Task: estimate the DFT-PBEsol result for ZrMnSi (Pnma).
Answer: heat of formation -0.7 eV atom⁻¹

Task: estimate the DFT (r2SCAN) result for Ba₃Sr₆La₆Al₆Re₄O₃₅ (20-1) (C2/m).
Answer: E_vac − E_VBM 4.3 eV

Task: estimate the r2SCAN+U result for CuFeO2 (P-1).
Answer: heat of formation -1.1 eV atom⁻¹
Experiment gives CuFeO2 (R-3m) a formation enthalpy of -127.3 kcal/mol (single crystal, 298 K).

Q: What does r2SCAN+rVV10 give for Bi₂SnO₄ (P-1)?
A: The mass per unit volume is 8.22 g cm⁻³, the decomposition energy ΔEd (compound minus competing phases) is 72 meV/atom and the cohesive energy is 4.28 eV atom⁻¹.

Task: estimate the DFT (r2SCAN) result for AlHfBO5 (P21/c).
Answer: total magnetic moment per atom 0.0 Bohr magnetons per atom

Q: What does r2SCAN+U give for Ni₂FeRuO₆ (R3)?
A: The cell volume per atom is 10 Å³ per atom.

Task: estimate the DFT (r2SCAN) result for LiCo₂Si (331) (Fm-3m) (NSP calculation).
Answer: surface energy σ 2.4 J m-2

Q: What does r2SCAN+rVV10 give for AlSi₂C₂N (Cmc2₁)?
A: The K0 is 223 GPa.